DFT results

Formula; Symmetry; System; Functional; Remark; Energy relative to the P213 structure [meV/atom]
hexagonal CoSi; P63/mmc; NiAs-type starting geometry; DFT-r2SCAN; doubtful: it includes the strain energy of another functional's geometry; 262.2
CsCl-type RuSi; Pm-3m; -; DFT-PBE; doubtful: it includes the strain energy of another functional's geometry; 5.10
hexagonal SiO2; P6222; -; DFT (LDA); doubtful: it includes the strain energy of another functional's geometry; -2.74